First-principles data

Cd2Be2S3Se (space group R3m) by GGA-PBEsol (remark: doubtful: two programs disagree under PBEsol) → birefringence (ne − no) 0.096
trigonal Cs2TiF6 (space group P-3m1), keeping the Cs2HfF6 lattice by GGA-PBEsol (remark: doubtful: two programs disagree under PBEsol) → birefringence (ne − no) -0.036
zinc-blende CdS (space group F-43m) by PBEsol+D4 → birefringence (ne − no) 0.000 [observed: CdS (P63mc): size of the birefringence = 0.03 (single crystal)]
cubic Rb4H3Cl (space group Pm-3m) by GGA-PBEsol → birefringence (ne − no) 0.000
tetragonal NaBaSeF (space group P4/nmm) by N12 (remark: doubtful) → birefringence (ne − no) -0.113
tetragonal CaPbMo2O8 (space group I-4) by GGA-PBEsol → birefringence (ne − no) -0.056
cubic CaPo (space group Fm-3m) by GGA-PBEsol → birefringence (ne − no) 0.000
cubic Ca4H5F3 (space group P-43m) by GGA-PBEsol → birefringence (ne − no) 0.000
cubic Li3SbS4 (space group P-43m) by LDA → birefringence (ne − no) 0.000
half-Heusler ZrRhSb by GGA-PBEsol → birefringence (ne − no) 0.000
ilmenite-type CaSnO3 by GGA-PBEsol (remark: doubtful: two programs disagree under PBEsol) → birefringence (ne − no) -0.097
cubic Sr2Pb (space group Fm-3m) by HLE16 → birefringence (ne − no) 0.000